a-In-Sn-Zn-O (In:Sn:Zn = 1:1:1) containing an H_i defect, 150-atom sample no. 3; HISS + transition-state theory with r2SCAN prefactors (remark: a learned potential made the glass; the activation energy is too high, to judge by measurements on In-Ga-Zn oxides); activation energy of the defect's diffusivity at charge +1, 100 to 400 °C: 1.07 eV; log10 D0 (cm²/s), q = +1, 100–400 °C: -3.2
amorphous In-Ga-O with In:Ga = 1:5, O atom (bonded to 3 Ga; 3.52 Å from the defect) at an O vacancy holding two H (charge +2; as one H on metal and a hydroxyl; the missing O was bonded to 3 Ga; nearest metals Ga at 1.9 Å, Ga at 1.9 Å, Ga at 3.1 Å, Ga at 3.8 Å and Ga at 3.9 Å); LAK on r2SCAN geometries (remark: such values missed their lab check; a learned potential made the glass); ¹⁷O quadrupolar coupling constant C_Q: 3.97 MHz